compound & case & functional & remark & result \\
\hline
pristine Cu(111) & reaction HfCp2Me2 → Hf(C5H5)Me2* + C5H5* (HfCp2Me2 = bis(cyclopentadienyl)dimethylhafnium), surface cell area 0.88 nm², p = 10 Pa & transition-state theory on optB88-vdW//r2SCAN+rVV10 & r2SCAN+rVV10 missed its lab check on sticking probabilities; crowded by its periodic images; with estimated vibrations & log10 of the rate constant of the reaction from the adsorbed state in s⁻¹ (250 °C) -2.1 \\
amorphous Al$_2$O$_3$ surface with an OH density of 7.2 nm⁻² & reaction [C5H9O2]* + MoCl5 → Cl* + [C5H9O2]MoCl4 at a full inhibitor layer of pivalic acid (bound by tBuCOOH + OH* → C5H9O2* + H2O; 3.6 per nm²), less one molecule per cell,, surface cell area 1.11 nm², p = 10 Pa & transition-state theory on optB88-vdW//r2SCAN+rVV10 & not checked against measurements; from a constrained structure, not a true saddle; one patch of a glass that a learned potential made; the slab has a lower form; with estimated vibrations & log10 of the rate constant of the reaction from the adsorbed state in s⁻¹ (400 °C) 2.2 \\
bare W(110) & reaction [S]* + Ta(NMe2)5 → NMe2* + [S]Ta(NMe2)4* (Ta(NMe2)5 = pentakis(dimethylamido)tantalum) at a full inhibitor layer of butanethiol (bound by BuSH → C4H9* + S* + ½ H2; 2.7 per nm²), less one molecule per cell,, 1.48 nm² cell, gas at 10 Pa & transition-state theory on optB88-vdW//r2SCAN+rVV10 & not checked against measurements; from a constrained structure, not a true saddle; with estimated vibrations & log10 of the rate constant of the reaction from the adsorbed state in s⁻¹ (250 °C) 1.0 \\
a-Si$_3$N$_4$ with 4.3 NH$_2$/nm² and 4.3 NH/nm² & reaction [C11H19O2]* + HfCp(NMe2)3 → NMe2* + [C11H19O2]Hf(C5H5)(NMe2)2 (HfCp(NMe2)3 = (cyclopentadienyl)tris(dimethylamido)hafnium) at a full inhibitor layer of 2,2,6,6-tetramethyl-3,5-heptanedione (enol) (bound by Hthd + NH2* → C11H19O2* + NH3; 1.7 per nm²), less one molecule per cell,, surface cell area 1.16 nm², p = 10 Pa & transition-state theory on rev-vdW-DF2//r2SCAN+rVV10 & not checked against measurements; from a constrained structure, not a true saddle; its edge-sharing tetrahedra may be unusually reactive; one patch of a glass that a learned potential made; the reference layer relaxed to a lower form; the slab has a lower form; with estimated vibrations & log10 of the rate constant of the reaction from the adsorbed state in s⁻¹ (250 °C) -40.6 \\
amorphous HfO$_2$ surface with an OH density of 6.7 nm⁻² & reaction O-[C4H12NSi]* + HfCpCl3 → O-Hf(C5H5)Cl2* + [C4H12NSi]Cl (HfCpCl3 = trichloro(cyclopentadienyl)hafnium) at a full inhibitor layer of bis(dimethylamino)dimethylsilane (bound by SiMe2(NMe2)2 + H* → SiC4H12N* + C2H7N; 1.7 per nm²), less one molecule per cell,, surface cell area 1.19 nm², p = 10 Pa & transition-state theory on optB88-vdW//r2SCAN+rVV10 & not checked against measurements; one patch of a glass that a learned potential made; with estimated vibrations & log10 of the rate constant of the reaction from the adsorbed state in s⁻¹ (250 °C) -8.9 \\
amorphous SiO2 with 4.1 OH per nm², carrying the product of O-H* + MoO2Br2 → O-MoO2Br* + HBr & reaction MoO2Br* + H2 → MoHOBr(OH)*, 1.45 nm² cell, gas at 10 Pa & transition-state theory on optB88-vdW//r2SCAN+rVV10 & not checked against measurements; a lower path may exist; one patch of a glass that a learned potential made; the slab has a lower form; with estimated vibrations & log10 of the rate constant of the reaction from the adsorbed state in s⁻¹ (250 °C) -4.6 \\
bare TiN(100) & reaction Mo(PhEt)2 → C16H19Mo* + H* (by C-H scission, with the H going to the surface's N; Mo(PhEt)2 = bis(ethylbenzene)molybdenum), 1.16 nm² cell, gas at 10 Pa & transition-state theory on optB88-vdW//r2SCAN+rVV10 & r2SCAN+rVV10 missed its lab check on sticking probabilities; crowded by its periodic images; with estimated vibrations & log10 of the rate constant of the reaction from the adsorbed state in s⁻¹ (250 °C) 1.7 \\
amorphous TiO$_2$ surface with an OH density of 4.1 nm⁻² & reaction C4H12NSi* + H2 → C4H13NSi + H* at a full inhibitor layer of bis(dimethylamino)dimethylsilane (bound by SiMe2(NMe2)2 + H* → SiC4H12N* + C2H7N; 2.0 per nm²), surface cell area 1.46 nm², p = 10 Pa & transition-state theory on HSE06-D3(BJ)//r2SCAN+rVV10 & r2SCAN+rVV10 missed its lab check on layers' densities and losses; one patch of a glass that a learned potential made; the saddle covers only part of the step; with estimated vibrations & log10 of the rate constant of the reaction from the adsorbed state in s⁻¹ (250 °C) -9.0 \\
bare Mo(110) & reaction [C5H4N]* + Mo(PhEt)2 → [C5H4N]Mo(PhEt)* + PhEt (Mo(PhEt)2 = bis(ethylbenzene)molybdenum) at a full inhibitor layer of pyridine (bound by pyridine → C5H4N* + ½ H2; 4.6 per nm²), 1.54 nm² cell, gas at 10 Pa & transition-state theory on rev-vdW-DF2//r2SCAN+rVV10 & not checked against measurements; a structure isn't fully relaxed; from a constrained structure, not a true saddle; with estimated vibrations & log10 of the rate constant of the reaction from the adsorbed state in s⁻¹ (250 °C) -15.2 \\
pristine Ru(0001) & reaction RuCpEt(CO)2 → Ru(C5H5)Et(CO)* + CO* (RuCpEt(CO)2 = dicarbonyl(cyclopentadienyl)(ethyl)ruthenium) at a full inhibitor layer of aniline (bound by aniline → C6H6N* + ½ H2; 1.9 per nm²), surface cell area 1.57 nm², p = 10 Pa & transition-state theory on optB88-vdW//r2SCAN+rVV10 & not checked against measurements; the inhibitors move aside, over an unknown barrier; with estimated vibrations & log10 of the rate constant of the reaction from the adsorbed state in s⁻¹ (250 °C) 12.2 \\
amorphous WO$_3$ surface bearing 4.1 OH groups per square nanometer, a model of the native oxide on W metal & reaction MoCl5 → MoCl4* + Cl* at a full inhibitor layer of bis(dimethylamino)dimethylsilane (bound by SiMe2(NMe2)2 + 2 H* → SiC4H13N* + C2H7N; 2.0 per nm²), surface cell area 1.46 nm², p = 10 Pa & transition-state theory on rev-vdW-DF2//r2SCAN+rVV10 & not checked against measurements; from a constrained structure, not a true saddle; one patch of a glass that a learned potential made; the reference layer relaxed to a lower form; with estimated vibrations & log10 of the rate constant of the reaction from the adsorbed state in s⁻¹ (400 °C) 8.7 \\
amorphous Si$_2$N$_2$O functionalized with NH$_2$ at 1.7/nm², OH at 3.4/nm² and NH at 3.4/nm² & reaction N-H* + Si2H6 → N-SiH2(SiH3)* + H2, surface cell area 1.18 nm², p = 10 Pa & transition-state theory on HSE06-D3(BJ)//r2SCAN+rVV10 & r2SCAN+rVV10 missed its lab check on sticking probabilities; its edge-sharing tetrahedra may be unusually reactive; one patch of a glass that a learned potential made; the slab has a lower form; with estimated vibrations & log10 of the rate constant of the reaction from the adsorbed state in s⁻¹ (250 °C) -3.6 \\